Simulation summary

| Compound | Space group | Case | Functional | Remark | Isotropic hyperfine coupling constant of ¹⁷⁷Hf [MHz] | ¹⁷⁷Hf dipolar HFC A_dip (A∥ = A_iso + 2A_dip) [MHz] |
|---|---|---|---|---|---|---|
| HfO2 | Pca21 | Lu on Hf's site, charge 0, spin 1/2, about C1 symmetry, nucleus: Hf with 7 O at 2.05 to 2.20 Å, 3.17 Å from the atom with the most spin | DD-PBE0 on HSE06 geometries | a lower, rearranged state exists; the defect's images may have set the spin's place; the electron may be partly the host's own; the isotropic part lacks core polarization | -7.75 | -0.25 |
| HZO | Pc | Ti_Hf-La_Zr, polar orthorhombic phase, Hf and Zr in alternate (001) planes, charge -2, spin 1/2, about C1 symmetry, nucleus: Hf with 7 O at 2.05 to 2.27 Å, 3.56 Å from the atom with the most spin | DD-PBE0 on HSE06 geometries | hardly checked against measurements for such a metal; the isotropic part lacks core polarization | 5.83 | 0.36 |